Simulation summary

At the DFT-PBEsol level, rutile TiO2 ((001) film clamped to the lattice of SnO2, space group I-4, the ideal rutile cell's axes a ≤ b) (remark: the same calculation in r2SCAN+rVV10 missed its lab check; r2SCAN+rVV10 missed a lab check of how strain shifts anatase's soft mode; undoped rutile TiO2 comes out much too soft) shows a soft-mode frequency along the a axis of 120 cm⁻¹, a soft-mode frequency ω_s in the b direction of 120 cm⁻¹, a soft-mode frequency along the c axis of 157 cm⁻¹, a fraction of the a-axis ionic permittivity due to the soft mode of 0.56, a Δε_soft/ε_ion along b of 0.56 and a soft-mode fraction of the ionic dielectric constant along c of 0.63. At the DFT-PBEsol level, a SrTiO3/CaTiO3 superlattice (perovskite structure, (110) orientation) (1 and 1 cation planes in turn, stress-free, space group P42mc, pseudocubic axes a ≤ b) (remark: the same calculation in r2SCAN+rVV10 missed its lab check; the cell is polar, so this may be a frozen ferroelectric's response; omits the quantum motion that keeps real SrTiO3 non-polar) shows a soft-mode frequency along the a axis of 93 cm⁻¹, a soft-mode frequency ω_s in the b direction of 93 cm⁻¹, a soft-mode frequency along the c axis of 99 cm⁻¹, a fraction of the a-axis ionic permittivity due to the soft mode of 0.20, a Δε_soft/ε_ion along b of 0.20 and a soft-mode fraction of the ionic dielectric constant along c of 0.34. At the DFT (LDA) level, Ruddlesden-Popper-type Sr5Ti4O13 ((001) film at -2% biaxial strain, space group Ccce, the ideal Ruddlesden-Popper cell's axes a ≤ b) (remark: the same calculation in r2SCAN+rVV10 missed its lab check; r2SCAN+rVV10 missed a lab check of how strain shifts anatase's soft mode) shows a soft-mode frequency along the a axis of 137 cm⁻¹, a soft-mode frequency ω_s in the b direction of 137 cm⁻¹, a soft-mode frequency along the c axis of 195 cm⁻¹, a fraction of the a-axis ionic permittivity due to the soft mode of 0.18, a Δε_soft/ε_ion along b of 0.18 and a soft-mode fraction of the ionic dielectric constant along c of 0.79. According to DFT-PBEsol, perovskite SrTiO3 with 1 Ti replaced by Hf in a supercell of 4 formula units ((111) film clamped to the lattice of SrRuO3, space group P1, pseudocubic axes a ≤ b ≤ c) (remark: the same calculation in r2SCAN+rVV10 missed its lab check; for one orientation of the dopants; the cell is polar, so this may be a frozen ferroelectric's response; r2SCAN+rVV10 missed a lab check of how strain shifts anatase's soft mode; omits the quantum motion that keeps real SrTiO3 non-polar) has a soft-mode frequency along the a axis of 85 cm⁻¹, a soft-mode frequency ω_s in the b direction of 88 cm⁻¹, a soft-mode frequency along the c axis of 210 cm⁻¹, a fraction of the a-axis ionic permittivity due to the soft mode of 0.58, a Δε_soft/ε_ion along b of 0.51 and a soft-mode fraction of the ionic dielectric constant along c of 0.23. According to DFT (LDA), rutile TiO2 with 1 Mg for Ti and 1 O vacancy in 8 formula units (lowest arrangement found, (110) film clamped to the lattice of RuO2, space group P1, the ideal rutile cell's axes a ≤ b) (remark: the same calculation in r2SCAN+rVV10 missed its lab check; for one orientation of the dopants; the cell is polar, so this may be a frozen ferroelectric's response; r2SCAN+rVV10 missed a lab check of how strain shifts anatase's soft mode; undoped rutile TiO2 comes out much too soft) has a soft-mode frequency along the a axis of 44 cm⁻¹, a soft-mode frequency ω_s in the b direction of 44 cm⁻¹, a soft-mode frequency along the c axis of 44 cm⁻¹, a fraction of the a-axis ionic permittivity due to the soft mode of 0.20, a Δε_soft/ε_ion along b of 0.15 and a soft-mode fraction of the ionic dielectric constant along c of 0.31. According to DFT-PBEsol, Ruddlesden-Popper Ba3Ti2O7 ((001) film at +2% biaxial strain, space group Fmm2, the ideal Ruddlesden-Popper cell's axes a ≤ b) (remark: the same calculation in r2SCAN+rVV10 missed its lab check; the cell is polar, so this may be a frozen ferroelectric's response; r2SCAN+rVV10 missed a lab check of how strain shifts anatase's soft mode) has a soft-mode frequency along the a axis of 141 cm⁻¹, a soft-mode frequency ω_s in the b direction of 141 cm⁻¹, a soft-mode frequency along the c axis of 175 cm⁻¹, a fraction of the a-axis ionic permittivity due to the soft mode of 0.32, a Δε_soft/ε_ion along b of 0.32 and a soft-mode fraction of the ionic dielectric constant along c of 0.35. At the r2SCAN+rVV10 level, rutile TiO2 with 1 Zr for Ti in 8 formula units ((101) film clamped to the lattice of IrO2, space group P-1, the ideal rutile cell's axes) (remark: this method missed its lab check; for one orientation of the dopants; r2SCAN+rVV10 missed a lab check of how strain shifts anatase's soft mode; undoped rutile TiO2 comes out much too soft) shows a soft-mode frequency along the a axis of 50 cm⁻¹, a soft-mode frequency ω_s in the b direction of 50 cm⁻¹, a soft-mode frequency along the c axis of 50 cm⁻¹, a fraction of the a-axis ionic permittivity due to the soft mode of 0.42, a Δε_soft/ε_ion along b of 0.34 and a soft-mode fraction of the ionic dielectric constant along c of 0.22. At the DFT (LDA) level, SrTiO3 (perovskite, 8 f.u. cell, 1 Na in place of Sr, 1 F in place of O) (lowest arrangement found, stress-free, space group Cm, pseudocubic axes a ≤ b ≤ c) (remark: the same calculation in r2SCAN+rVV10 missed its lab check; the cell is polar, so this may be a frozen ferroelectric's response; omits the quantum motion that keeps real SrTiO3 non-polar) shows a soft-mode frequency along the a axis of 47 cm⁻¹, a soft-mode frequency ω_s in the b direction of 38 cm⁻¹, a soft-mode frequency along the c axis of 38 cm⁻¹, a fraction of the a-axis ionic permittivity due to the soft mode of 0.94, a Δε_soft/ε_ion along b of 0.15 and a soft-mode fraction of the ionic dielectric constant along c of 0.15.